Calculated properties

PuNiSrO6 in C2/c by r²SCAN+U => effective hole mass along a direction 2° from the a axis 13 m0, hole mass along the b-axis 44 m0, hole effective mass at 2° from the normal to the ab plane 49 m0
Al2CuLiS4 in I-4 by r²SCAN => energy above the hull (EAH) 6 meV per atom, E_coh 4.28 eV/atom, mass per unit volume 2.77 g/cm^3
Ga2RhSc8 in C2/m by r²SCAN (remark: metallic, and in good metals electrons carry most of the heat) => Pugh ratio (K/G) 2.42, longitudinal wave speed c_L 5.16 km s⁻¹, transverse speed of sound 2.66 km s⁻¹, average sound speed v_avg 2.98 km s⁻¹, T_D 321 K, minimal lattice thermal conductivity (k_min) 0.76 W m⁻¹ K⁻¹
KCsGeSe2S in C2/m by r²SCAN+rVV10 => n-type DOS effective mass 1.0 m0, N_C (300 K) 2.7e+19 per cm³, energy of the next conduction band above the lowest one 0.79 eV, hole effective mass 2.1 m0, m_h* (DOS) 2.7 m0, hole effective density of states (Nv) at 300 K 1.1e+20 per cm³